Calculated properties

## MgAgSb (F-43m), at 300 K
r2SCAN+rVV10 results
median free path (heat carriers): 25 nm
median speed (heat carriers): 2.3 km/s
median lifetime (heat carriers): 12 ps